First-principles data

- Ti2FeCo2 in Immm, +2% uniaxial strain along [001]: PBEsol+DMFT maximum PM-phase persistent d-shell moment 1.096 μB, largest instantaneous d-electron local moment 2.025 μB, quasiparticle mass renormalisation 1.915
- MgMnZn2N in P4/mmm, lattice parameters set to MgMnNi2N values: PBEsol+DMFT maximum PM-phase persistent d-shell moment 1.635 μB, largest instantaneous d-electron local moment 2.367 μB, quasiparticle mass renormalisation 3.001
- Fe2SbO in Imma: PBEsol+DMFT maximum PM-phase persistent d-shell moment 2.208 μB, largest instantaneous d-electron local moment 2.576 μB
- ScPdCu3Ni in R3m: PBEsol+DMFT maximum PM-phase persistent d-shell moment 0.053 μB, largest instantaneous d-electron local moment 0.973 μB, quasiparticle mass renormalisation 1.126